Calculated properties

formula	case	functional	remark	d$_{min}$(Ir–Ir) [Å]	largest bond length d(Ir–Ir) [Å]	r(Ir_surf–C_ads) [Å]	r(Ir_surf–Al_ads) [Å]
Ir(111), with a quarter layer of O in fcc hollows (2×2)	surface Ir atom (bonded to 9 Ir, and to C and Al of the adsorbate; 1.1 Å below the adsorbate-free surface's top heavy atom) beside reacted AlMe2Cl (split into CH3AlCl (on Ir and O) and CH3 (on O)), coverage 0.98 per nm²	r2SCAN+rVV10	other products may be lower	2.72	2.82	2.18	2.62